Calculations on an O atom (bonded to 4 In at 2.11 to 2.39 Å) in amorphous InGaZnO4 quenched at 270 K/ps (melt-quench model no. 3, without defects) with r2SCAN (remark: such values missed their lab check; a learned potential made the glass; the sign means little, as η is near 1) yield a quadrupole coupling C_Q of ¹⁷O of 2.49 MHz and a field-gradient asymmetry η of 0.93.